Computed values

## Zr2Ti2PbGa (I4mm)
vdW-DF-C09 results
magnetic moment: 0.21 μB per atom

## MnAlH$_{6}$ (No. 148)
HSE03 results
remark: doubtful: it relaxed to a cell whose proportions differ from the given one's by over 8%
magnetic moment: 0.50 μB per atom

## InGaAlVAs$_{4}$ (No. 6), [100] axis strained uniaxially by +0.8%
HSE06 hybrid DFT results
magnetic moment: 0.25 μB per atom

## gamma′-tetranickel nitride, +1.2% isotropic strain within the (001) plane
DFT (PBEsol) results
magnetic moment: 0.29 μB per atom

## CrCu$_{5}$ (No. 65)
r2SCAN meta-GGA results
remark: not the ground state
magnetic moment: 0.68 μB per atom

## L12 MnNi3 (Pm-3m), -1% uniaxial strain along [001]
TM results
magnetic moment: 1.28 μB per atom
lab value: unstrained MnNi3 (Pm-3m): saturation moment per atom = 1.015 μB (ordered, annealed 3 weeks at 470 C, extrapolated to infinite field and 0 K, specific magnetization)

## IrNi (No. 221), at the lattice parameters of IrAl
vdW-DF2 results
magnetic moment: 0.00 μB per atom

## CdI2-type vanadium ditelluride, -4.5% isotropic strain within the (0001) plane
r2SCAN+D3(BJ)+SOC results
magnetic moment: 0.47 μB per atom

## TaCo$_{5}$ (No. 65)
DFT-LDA results
magnetic moment: 0.74 μB per atom

## BaGd$_{2}$O$_{3}$ (No. 12)
r2SCAN meta-GGA results
magnetic moment: 0.00 μB per atom

## Fe3Ni4Ge (P4/mmm), at 8 GPa
DFT (PBEsol) results
magnetic moment: 1.13 μB per atom

## VCrPt$_{4}$ (No. 47), [010] axis strained uniaxially by -1.5%
DFT (PBEsol) results
magnetic moment: 0.15 μB per atom

## Ti$_{4}$NbCu$_{3}$ (No. 123)
PBEsol+SOC results
magnetic moment: 0.25 μB per atom

## CoRh$_{2}$Pt (No. 119)
r2SCAN meta-GGA results
magnetic moment: 0.74 μB per atom

## cobalt trifluoride (CoF$_{3}$) (No. 167)
HSE06 hybrid DFT results
magnetic moment: 1.00 μB per atom

## Mn$_{2}$FeCoAs$_{8}$ (No. 12)
r2SCAN meta-GGA results
remark: doubtful: it relaxed to a cell whose proportions differ from the given one's by over 8%
magnetic moment: 0.52 μB per atom